## bare wurtzite ZnO(10-10), surface Zn atom (bonded to 3 O, and to O of the adsorbate; 0.1 Å above the adsorbate-free surface's top heavy atom) beside reacted MoO2Cl2 (split into ClMoO2 (on O and Zn) and Cl (on Zn)), coverage 0.75 per nm²
r²SCAN ΔSCF on r²SCAN+rVV10 geometries results
remark: its lab check passed, but had no case like this; other products may be lower
zinc 2p3/2 core-electron binding energy shift (ΔCEBE) from the same level in the substrate: 0.40 eV
initial-state contribution to the substrate-referenced zinc 2p3/2 binding-energy shift: 0.31 eV
Zn 2p3/2 core-level shift from the substrate line (final-state part only): 0.09 eV